When the Ag_i defect in rhombohedral indium gallium zinc oxide (ZnInGaO4) in R3m is calculated with HSE06, the shortest Ag–O separation, defect charge +3 is 2.15 Å, the shortest Ag–O separation, defect charge +2 is 2.12 Å and the shortest Ag–O separation, defect charge +1 is 2.23 Å.